Simulation summary

Calculations on Fe$_2$CuCsS$_4$ (space group No. 5) with DFT-r2SCAN yield a formation energy of -0.7 eV/atom.

With r2SCAN+rVV10, we obtain for Sn$_5$Bi$_2$I$_{10}$ (space group No. 164) a formation energy of -0.4 eV/atom.

Calculations on CoFe3O6 (space group R3) with r2SCAN+U yield a formation energy of -1.5 eV/atom.

With DFT-PBE, we obtain for In$_5$Ir$_9$B$_4$ (space group No. 189) a formation energy of -0.2 eV/atom.

Calculations on VSnMn$_2$O$_6$ (space group No. 1) with r2SCAN+U yield a formation energy of -2.1 eV/atom.

With DFT-r2SCAN, we obtain for BaSiB$_2$O$_6$ (space group No. 14) a formation energy of -2.9 eV/atom.

With r2SCAN+rVV10, we obtain for HgReO4 (space group R-3m) a formation energy of -1.4 eV/atom.

Calculations on Li$_3$Ca$_2$C$_2$N$_{13}$ (space group No. 12) with r2SCAN+rVV10 yield a formation energy of -0.5 eV/atom.